compound & symmetry & case & functional & orientationally averaged effective hole mass (harmonic average) [mₑ] \\
\hline
CsKCAs2 & C2/m & SL with (m, n) = (2, 2) & AM05 & 1.095 \\